Calculated properties

RPBE//PBE0-D3(BJ) gives the gas-phase reaction Cu(hfac)2 → Cu(hfac)(CF3) + CF3C(O)CHCO (hfac: hexafluoroacetylacetonate) (remark: not checked against measurements) an enthalpy of reaction at 298 K of 148.8 kJ mol⁻¹.